Task: estimate the DFT (PBEsol) result for WCu in P-1, #2.
Answer: DOS near E_F (about ±0.4 eV) 0.631 states/eV per atom, Drude plasma energy ħω_p averaged over directions 5.121 eV and ρ_0λ averaged over transport directions 9.912 10⁻¹⁶ Ω m²

Q: What does DFT (PBEsol) give for MoInO4 in I41md, #109?
A: The DOS near E_F (about ±0.4 eV) is 0.394 states/eV per atom, the spin polarization near the Fermi level is 34.02 %, the arithmetic mean of the Voigt and Reuss shear moduli is 64.24 GPa, the E_VRH is 173.9 GPa, the elastic stiffness coefficient c11 is 378.6 GPa and the elastic stiffness coefficient c12 is 45.29 GPa.

Task: estimate the r2SCAN+D3(BJ) result for Ta5WLi4 in Cmmm, #65.
Answer: DOS near E_F (about ±0.4 eV) 0.659 states/eV per atom and enthalpy of mixing ΔH_mix from the I4/mmm end members Ta3Li2 and W3Li2 -45.81 meV atom⁻¹

Q: What does r2SCAN-L give for Cr4In in P-1, #2?
A: The DOS near E_F (about ±0.4 eV) is 0.821 states/eV per atom.